Computed values

(001)-oriented AgIn4 surface in #87, thickness t = 4.9 Å; r²SCAN+SOC (remark: doubtful); work function 4.24 eV
Ru2Rh in #164, neutral Ru vacancy (next to 12 Ru), supercell of 54 atoms; DFT-PBEsol; density of states within about 0.4 eV of the Fermi level 1.025 states/eV per atom
In3AsS2 in #71; DFT-PBEsol; formation energy -0.39 eV/atom
CoNiCuAl2 in #156; DFT-PBEsol (remark: without LO-TO splitting); highest zone-center phonon 406 cm-1
ordered In0.8Al0.2P0.8Sb0.2 in #119, Ge on the P site (next to 4 In), substitution level 1/12; DFT-PBEsol; substitution energy 0.98 eV
TiNbSi2As2 in #99, vanadium on the Ti site, substitution level 1/4; OFR2; density of states within about 0.4 eV of the Fermi level 0.298 states/eV per atom
Ca2AgAuPb4 in #115; DFT (LDA); density of states within about 0.4 eV of the Fermi level 0.475 states/eV per atom
ZrSi2 in C2/c, Sn substituting for Zr, 1 in 10; PET-OMAD-S (machine-learned potential); substitution energy 4.78 eV
Mg3Zn8Ga in #8, neutral Zn vacancy (site 2 of 4), 36-atom simulation cell, with respect to the elemental phases; PET-OMAD-S (machine-learned potential); formation energy 0.38 eV
Hf3CSb in Cmcm; MACE-MPA-0 (machine-learned potential); bulk modulus 158 GPa
Pd6NiCu in #12, neutral Pd on the Cu site, 32-atom simulation cell, with respect to the elemental phases; hybrid DFT (HSE06) (remark: doubtful: it includes the strain energy of another functional's geometry); formation energy 0.25 eV
BiTaO4 in #30, Sn on the Bi site, substitution level 1/4; MACE-MPA-0 (machine-learned potential); substitution energy 0.10 eV
YRh3P in #107, Pt on the Rh site (12-fold site), substitution level 1/15; DFT (r2SCAN); density of states within about 0.4 eV of the Fermi level 0.510 states/eV per atom
V2Ni13 in P-1, (100) surface, 8.5 Å film; DFT (r2SCAN); mean distance to the nearest neighbour 2.383 Å; distance between the film's outermost nuclei 7.924 Å; shortest distance between two atoms 2.356 Å
TiW2Mn in #216; DFT (r2SCAN); lowest optical phonon at the zone centre (negative if imaginary) 189.0 cm⁻¹
Pt2Pd5Al in Pbam, neutral Pd vacancy (site 3 of 3), 32-atom cell; WC; density of states within about 0.4 eV of the Fermi level 1.052 states/eV per atom
La3Ir2PtSn3 in #189; hybrid DFT (HSE06); calculated band gap 0.00 eV
FeB2O4 in #15, neutral B on the Fe site, supercell of 28 atoms; hybrid DFT (HSE06) (remark: not the ground state); calculated widest gap near the Fermi level 2.740 eV; calculated gap between filled and empty levels 2.740 eV; net spin moment of the cell 11 μB; largest spin moment on one atom 3.596 μB
Al2AsBi in I-42d, (110) surface, 6.4 Å film; hybrid DFT (HSE06); surface energy 0.63 J/m2
(11-20)-oriented InGa2B2Sb5 surface in #160, thickness t = 6.1 Å; DFT (r2SCAN); surface energy 0.34 J/m2
GaAl2B2As5 in R3m, (11-20) surface, 3.8 Å film; r²SCAN+D4; calculated smallest direct gap 1.500 eV
PdNiCu2 in R-3m, (10-10) surface, 4.5 Å film; DFT (r2SCAN) (remark: doubtful); work function 4.77 eV
AuCuSi2 in #10, neutral Si on the Au site, 32-atom simulation cell, with respect to the elemental phases; SevenNet-l3i5 (machine-learned potential); formation energy 0.54 eV
MnCo6P4 in #187, neutral P vacancy (6-fold site), 33-atom simulation cell, with respect to the elemental phases; DFT-PBEsol; formation energy 3.37 eV
MgAg2SnSe4 in #121, Mn on the Ag site, substitution level 1/10; DD-RSH-CAM (remark: doubtful: the moment doesn't fit the electron count, so bands are partly filled on this k-mesh); calculated widest gap near the Fermi level 0.972 eV; calculated gap between filled and empty levels 0.000 eV; net spin moment of the cell 4.75 μB; largest spin moment on one atom 4.613 μB
Pt2PdTe3Se3 in #157; r²SCAN+D3(BJ); formation energy -0.39 eV/atom
(110)-oriented Y2Nb2C3 surface in #12, thickness t = 9.7 Å; r²SCAN+D3(BJ); work function 2.37 eV
Ba5V5O14 in #164, Br on the O site (2-fold site), substitution level 1/14; WC; density of states within about 0.4 eV of the Fermi level 0.387 states/eV per atom; spin polarisation near the Fermi level 65.91 %; net spin moment of the cell 7.886 μB; largest spin moment on one atom 2.048 μB
MgLaYAg in #99; SevenNet-0 (machine-learned potential) (remark: without LO-TO splitting); highest zone-center phonon 154 cm-1
CuCd2GaTe4 in #121, Al on the Cd site, substitution level 1/8; r²SCAN+SOC (remark: doubtful: it includes the strain energy of another functional's geometry); substitution energy 0.82 eV
Ta4Se3S3 in Pm; HISS+SOC; density of states within about 0.4 eV of the Fermi level 0.268 states/eV per atom
ZnGa2SSe3 in #1, neutral Se vacancy (site 1 of 3), 35-atom simulation cell, with respect to the elemental phases; DFT (r2SCAN); formation energy 2.77 eV